V3Ru [Fm-3m], neutral Ru vacancy, 32-atom cell; DFT (r2SCAN); mean outward relaxation of the nearest neighbours around the defect: -0.073 Å; max. displacement of host atoms: 0.073 Å
InBa$_{3}$S$_{4}$Cl [#140], neutral vacant In site (Va$_{In}$), 36-atom cell; hybrid DFT (HSE06); mean outward relaxation of the nearest neighbours around the defect: -0.415 Å; max. displacement of host atoms: 0.822 Å
Al$_{3}$GaIn$_{4}$Sb$_{8}$ [#42], neutral Al-on-In antisite (Al$_{In}$), 32-atom cell; DFT (r2SCAN); mean outward relaxation of the nearest neighbours around the defect: -0.116 Å; max. displacement of host atoms: 0.119 Å
Rb2K2OBr2 [I4/mmm, No. 139], neutral K antisite on the Rb site, 35-atom host supercell; DFT (r2SCAN); mean outward relaxation of the nearest neighbours around the defect: -0.056 Å; max. displacement of host atoms: 0.109 Å